Computed values

One impact of a neutral 50 eV Ar atom on Mo(110) + 0.5 ML O (3-fold hollow, 2×1) (normally incident, offset 0.1 Å from the centre of the widest interatomic gap at the top, straight-line path 1.57 Å from one Mo 0.1 Å below the top and 1.60 Å from a second Mo 0.1 Å below the top, T_s = 0 K, depth positive into the host from its highest atom, negative above) was studied in r²SCAN molecular dynamics (remark: one trajectory, not a mean), where its projectile kinetic energy at 0.8 fs equals 50.03 eV, its projectile kinetic energy at 5 fs equals 49.96 eV, its projectile kinetic energy at 9.2 fs equals 49.56 eV, its projectile kinetic energy at 13.4 fs equals 48.03 eV, its projectile kinetic energy at 17.8 fs equals 43.10 eV and its projectile kinetic energy at 22.5 fs equals 30.84 eV.
Within r²SCAN molecular dynamics, one impact of a neutral 25 eV Ar atom on single-silanol α-cristobalite SiO2(101) (4.9 nm⁻²) dosed with 2.5 nm⁻² HF (impinging along the normal, aimed 0.1 Å from the highest Si, with the line 0.65 Å from an F atom 0.4 Å over the top and 0.10 Å from an Si atom 1.1 Å under the top, surface at 0 K, depths below the host's highest atom (above it negative)) (remark: the total energy wasn't well conserved; one trajectory, not a mean) is found to have a projectile kinetic energy at 64.2 fs of 1.73 eV, a projectile kinetic energy at 104.7 fs of 1.96 eV, a projectile kinetic energy at 148.2 fs of 1.66 eV, a projectile kinetic energy at 193.2 fs of 1.61 eV and a projectile kinetic energy at 238.2 fs of 1.63 eV.
One impact of a neutral 15 eV Ar atom on clean Si(100)-p(2×2) (buckled dimers) + 13.5 F/nm² (incidence along the normal, impact parameter b = 1.30 Å to F at height 0.8 Å above the top and b = 1.50 Å to F at height 0.6 Å above the top, aimed 0.1 Å from the highest Si atom, slab at 0 K, at maximum projectile force) was studied in r²SCAN molecular dynamics (remark: the total energy wasn't well conserved; one trajectory, not a mean), where its kinetic energy of the projectile equals 2.96 eV.
Within r²SCAN molecular dynamics, one impact of a neutral 25 eV Ar atom on β-Si3N4(0001) with surface densities of 6.0 nm⁻² for OH and 6.0 nm⁻² for NH (incident along the normal, aimed at a point 0.1 Å from the highest Si atom, on a line that passes 0.96 Å from O 1.2 Å above the top and 1.84 Å from H 1.1 Å above the top, slab at 0 K, at the moment of the greatest force on the projectile) (remark: the total energy wasn't well conserved; one trajectory, not a mean) is found to have a kinetic energy of the projectile of 16.28 eV.